## orthorhombic Cs2AuInCl6 (space group Pmn21, no. 31)
PBE results
lattice parameter a: 4.138 angstrom
b lattice parameter: 10.39 angstrom
unit-cell parameter c: 15.59 angstrom
crystal density: 3.914 g/cm³
mean nearest-neighbour distance: 2.696 angstrom
d_min(Cl–first shell): 2.400 angstrom

## trigonal ordered CuIn0.5Ga0.5O2 (space group P-3m1, no. 164)
MACE-MPA-0 (machine-learned potential) results
G_Hill: 43.81 GPa
aggregate Young's modulus Y (VRH): 118.1 GPa
elastic stiffness coefficient c11: 176.9 GPa
elastic stiffness coefficient c12: 83.61 GPa
elastic stiffness coefficient c13: 87.25 GPa
elastic stiffness coefficient c33: 336.9 GPa

## orthorhombic Pb2TiSnO6 (space group Pmm2, no. 25)
MACE-MPA-0 (machine-learned potential) results
remark: without LO-TO splitting
top zone-centre optical mode: 680 1/cm

## tetragonal Ca2TiSiO6 (space group P4/mmm, no. 123)
rigid-ion Morse (force field) results
min. optical phonon freq. at Γ (imag. as negative): -112.3 1/cm